Calculated properties

tetragonal tungsten bronze Sr3Nb5O15; r2SCAN; net moment 0.00 μB/atom
K2 Si1 Te4 Zn1 (space group I-42m); r2SCAN; net moment 0.00 μB/atom
SiTeS (space group P21/c); r²SCAN+rVV10; net moment 0.00 μB/atom
Co3 Mn5 (space group Im-3m); r2SCAN; net moment 1.75 μB/atom
NH4Fe3(SO4)2(OH)6 (space group C2); r²SCAN+U+rVV10; net moment 0.00 μB/atom
Co3InC (space group Pm-3m); r2SCAN; net moment 0.60 μB/atom
Al2 Th1 (space group Fd-3m); r2SCAN; net moment 0.00 μB/atom
B1 H5 K1 N1 (space group P21/c); HSE06+D3; net moment 0.00 μB/atom
LiOH·H2O (space group C2/m); rev-vdW-DF2; net moment 0.00 μB/atom
Au1 In1 Se2 (space group I-42m); r2SCAN; net moment 0.00 μB/atom
CaSc2F8 (space group I-42m); r2SCAN; net moment 0.00 μB/atom
B2 Co5 Ge1 Li2 (space group P4/mbm); r2SCAN (remark: the magnetic order is undecided); net moment 0.06 μB/atom
Fe2GeO4 (space group Fd-3m); r²SCAN+U; net moment 0.00 μB/atom
Eu1 I4 Sn1 (space group P2/m); r2SCAN (remark: the magnetic order is undecided); net moment 1.17 μB/atom
KLi2FeO3 (space group Cmcm); r²SCAN+U; net moment 0.00 μB/atom
CaPb3Se4 (space group Cmmm); r²SCAN+rVV10; net moment 0.00 μB/atom